We ran LAK on r2SCAN geometries on an O atom (bonded to 1 In and 3 Zn; 2.82 Å from the defect) at interstitial H (charge +1; as a hydroxyl; nearest metals Zn at 2.4 Å, Zn at 2.4 Å, Zn at 2.4 Å, Ga at 2.4 Å and In at 2.7 Å) in low-density a-InGaZnO4 (ρ = 5.53 g/cm³) (remark: such values missed their lab check; a learned potential made the glass) and found that its C_Q (e²qQ/h) of ¹⁷O is 3.42 MHz.